{"formula": "CaAl₄Si₂O₁₀(OH)₂", "sg": "Cc, #9", "case": "conduction electrons", "xc": "HSE06 with spin–orbit coupling", "thermoelectric power (TEP) at 900 K with doping of 1e+18 per cubic centimetre [μV K⁻¹]": -528, "thermoelectric power (TEP) at 900 K with doping of 1e+19 per cubic centimetre [μV K⁻¹]": -332, "thermoelectric power (TEP) at 900 K with doping of 1e+20 per cubic centimetre [μV K⁻¹]": -150}
{"formula": "ScNiSi₃", "sg": "Cmmm, #65", "case": "holes", "xc": "r2SCAN with spin–orbit coupling", "remark": "The undoped crystal's own electrons and holes change the coefficient by 10 μV/K or more up to 10²¹ per cm³ at 300 K, up to 10²¹ at 600 K and up to 10²¹ at 900 K, and the second set's often at heavier doping and lower temperature too. Those values hang on the overlap, and on giving electrons and holes the same relaxation time", "thermoelectric power (TEP) at 900 K with doping of 1e+18 per cubic centimetre [μV K⁻¹]": 9, "thermoelectric power (TEP) at 900 K with doping of 1e+19 per cubic centimetre [μV K⁻¹]": 9, "thermoelectric power (TEP) at 900 K with doping of 1e+20 per cubic centimetre [μV K⁻¹]": 9, "thermoelectric power (TEP) at 900 K with doping of 1e+21 per cubic centimetre [μV K⁻¹]": 8}